Calculated properties

compound & symmetry & case & theory & remark & result & lab value \\
\hline
trigonal Ru$_3$Al$_2$Sc & P$\bar{3}$m1, trigonal & - & DFT-PBEsol & doubtful: it includes the strain energy of another functional's geometry & energy of mixing from ScRu and AlRu in the Pm-3m structure 1.021 meV/atom & - \\
orthorhombic ordered Hf$_{0.5}$Ti$_{0.5}$O$_2$ & P2$_1$2$_1$2, orthorhombic & neutral O vacancy (VO) (next to 2 Hf and 1 Ti), supercell size: 24 atoms & PBE0 & - & calculated widest gap near the Fermi level 3.100 eV; calculated gap between filled and empty levels 1.710 eV & Hf0.5Ti0.5O2 (orthorhombic, Pbcn): optical gap 3.42 eV (film, annealed, indirect allowed transition, XPS Hf:Ti 0.38:0.62, optical absorption) \\